{"formula": "CSi", "sg": "No. 194", "xc": "GGA-PBEsol", "D(E) averaged from about 0.2 eV below to about 0.2 eV above E_F [states/eV per atom]": 0.124, "energy per atom referenced to the P63mc structure [meV per atom]": 713.6}
{"formula": "C5Nb2Si3", "sg": "No. 160", "case": "uniaxial [0001] strain of -1%", "xc": "GGA-PBEsol", "a [angstrom]": 3.179, "lattice parameter c [angstrom]": 40.20, "ρ_calc [g/cm³]": 4.674, "average nearest-neighbor distance ⟨d_NN⟩ [angstrom]": 1.933, "shortest C nearest-neighbour distance [angstrom]": 1.892, "largest C–ligand distance in the first coordination shell [angstrom]": 2.141}
{"formula": "HfO6TiZr", "sg": "No. 156", "xc": "GGA-PBE", "a [angstrom]": 3.566, "lattice parameter c [angstrom]": 8.589, "ρ_calc [g/cm³]": 7.261, "average nearest-neighbor distance ⟨d_NN⟩ [angstrom]": 2.126}
{"formula": "O8Ta2TiW", "sg": "No. 6", "xc": "DFT-LDA", "D(E) averaged from about 0.4 eV below to about 0.4 eV above E_F [states/eV per atom]": 0.476}
{"formula": "ScGe2SbTe5", "sg": "P3m1", "xc": "DFT-LDA", "remark": "doubtful: the gap is so narrow that the bands may be inverted", "average electron effective mass [mₑ]": 0.12}
{"formula": "CaCuGeSe3", "sg": "No. 174", "xc": "DFT-LDA", "remark": "doubtful: it includes the strain energy of another functional's geometry", "formation enthalpy [eV per atom]": -0.49}
{"formula": "delta′-NbN", "sg": "P63/mmc", "xc": "r2SCAN+rVV10", "D(E) averaged from about 0.2 eV below to about 0.2 eV above E_F [states/eV per atom]": 0.294, "Fermi-surface average of v_F [10⁵ m/s]": 4.219}
{"formula": "Hf4SSe7", "sg": "Cm", "xc": "PBE+D3(BJ)", "remark": "doubtful: the gap is so narrow that the bands may be inverted", "direction-averaged hole mass m_h (harmonic mean) [mₑ]": 0.284}
{"formula": "Cu3NaS2", "sg": "No. 12", "xc": "PET-MAD-S 1.6 (machine-learned potential)", "formation enthalpy [eV per atom]": -0.53}
{"formula": "FeMn2Sn2", "sg": "No. 62", "xc": "GGA-PBE", "a [angstrom]": 7.400, "cell length b [angstrom]": 5.387, "lattice parameter c [angstrom]": 8.302}
{"formula": "NbW2Mo", "sg": "P2/m", "xc": "r²SCAN", "a [angstrom]": 2.764, "cell length b [angstrom]": 4.535, "lattice parameter c [angstrom]": 5.287, "ρ_calc [g/cm³]": 14.17, "average nearest-neighbor distance ⟨d_NN⟩ [angstrom]": 2.754, "cell angle beta (conventional cell) [°]": 100.2}
{"formula": "SnGe3", "sg": "P3m1", "case": "+1% uniaxial strain along [0001], other dimensions held", "xc": "MACE-MPA-0 (machine-learned potential)", "E(ε) − E(0) [meV per atom]": 1.014, "uniaxial tensile stress (negative in compression) [GPa]": 1.216}
{"formula": "cubic O3W", "xc": "GGA-PBE", "modulus of rigidity (Hill average) [GPa]": 127.0, "polycrystalline Young's modulus (Hill) [GPa]": 322.5, "elastic stiffness constant C11 [GPa]": 611.0, "elastic stiffness constant C12 [GPa]": 44.06, "elastic stiffness constant C44 [GPa]": 69.19}
{"formula": "AlN4Sc2Y", "sg": "No. 123", "xc": "HSE", "theoretical electronic band gap [eV]": 1.15}
{"formula": "La2NbO8Ta", "sg": "No. 5", "xc": "GGA-PBEsol", "atomic volume [A^3/atom]": 13.5}
{"formula": "MgPt", "sg": "No. 198", "xc": "WC", "D(E) averaged from about 0.2 eV below to about 0.2 eV above E_F [states/eV per atom]": 0.405}
{"formula": "AsCrS4", "case": "ultrathin sheet, biaxial in-plane strain ε = +0.75%", "xc": "SCAN", "remark": "not the ground state", "ionisation energy [eV]": 6.42}
{"formula": "Ga2InN4Y", "sg": "No. 160", "xc": "GGA-PBE", "theoretical electronic band gap [eV]": 1.02}
{"formula": "Ta2Ti2CN3", "sg": "Pmm2", "case": "on the lattice of Hf2Ti2CN3", "xc": "GGA-PBE", "D(E) averaged from about 0.2 eV below to about 0.2 eV above E_F [states/eV per atom]": 0.433}
{"formula": "Ga3InSSe3", "sg": "No. 156", "case": "(0001)-plane biaxial strain: +1.6%, cell clamped out of plane", "xc": "DFT-LDA", "E(ε) − E(0) [meV per atom]": 4.471, "average in-plane stress (tensile positive) [GPa]": 1.805}
{"formula": "Ga8SSe7", "sg": "No. 8", "xc": "PBE+D3(BJ)", "theoretical electronic band gap [eV]": 0.88}
{"formula": "S4SnTi", "sg": "No. 164", "xc": "PBE+D3(BJ)", "a [angstrom]": 3.530, "lattice parameter c [angstrom]": 11.36, "ρ_calc [g/cm³]": 3.995, "average nearest-neighbor distance ⟨d_NN⟩ [angstrom]": 2.497, "shortest S nearest-neighbour distance [angstrom]": 2.449, "largest S–ligand distance in the first coordination shell [angstrom]": 2.546}
{"formula": "NbMo2", "sg": "P-3m1", "xc": "PET-OMAD-S (machine-learned potential)", "bulk modulus [GPa]": 224}
{"formula": "CuInO2", "sg": "No. 156", "xc": "WC", "D(E) averaged from about 0.2 eV below to about 0.2 eV above E_F [states/eV per atom]": 0.431, "Fermi-surface average of v_F [10⁵ m/s]": 1.973}
{"formula": "Nb5P6Ta", "sg": "No. 174", "xc": "SCAN", "remark": "doubtful", "D(E) averaged from about 0.4 eV below to about 0.4 eV above E_F [states/eV per atom]": 0.377}
{"formula": "Co8NbTiW2", "sg": "No. 156", "xc": "SevenNet-l3i5 (machine-learned potential)", "elastic stiffness constant C44 [GPa]": 54.85}
{"formula": "CrCS", "sg": "Pmn21", "case": "+0.8% biaxial strain in the (001) plane", "xc": "DFT-LDA", "D(E) averaged from about 0.2 eV below to about 0.2 eV above E_F [states/eV per atom]": 0.642, "E(ε) − E(0) [meV per atom]": 1.245, "average in-plane stress (tensile positive) [GPa]": 2.313}
{"formula": "CoCuIn2", "sg": "No. 187", "case": "under an applied pressure of 3 GPa", "xc": "GGA-PBEsol", "a [angstrom]": 2.997, "lattice parameter c [angstrom]": 8.146, "ρ_calc [g/cm³]": 9.227, "average nearest-neighbor distance ⟨d_NN⟩ [angstrom]": 2.645, "shortest Cu nearest-neighbour distance [angstrom]": 2.729, "largest Cu–ligand distance in the first coordination shell [angstrom]": 2.997}
{"formula": "zincblende GaP", "xc": "revPBE", "direction-averaged hole mass m_h (harmonic mean) [mₑ]": 0.198, "lab value": "hole mass = 0.67 m_e (sphalerite)"}
{"formula": "CoRuGeSi", "sg": "P21", "xc": "DFT-LDA", "magnetization M [μB/atom]": 0.15}
{"formula": "Ag2CdO4Ti", "sg": "No. 164", "xc": "MACE-MPA-0 (machine-learned potential)", "remark": "without LO-TO splitting", "ω_max(Γ) [cm⁻¹]": 550}
{"formula": "Si5Sn3", "sg": "No. 215", "xc": "PET-OMAD-S (machine-learned potential)", "modulus of rigidity (Hill average) [GPa]": 31.00, "polycrystalline Young's modulus (Hill) [GPa]": 80.07, "elastic stiffness constant C11 [GPa]": 92.99, "elastic stiffness constant C12 [GPa]": 49.48, "elastic stiffness constant C44 [GPa]": 39.31, "Poisson's ratio from the Hill-averaged bulk and shear moduli": 0.291}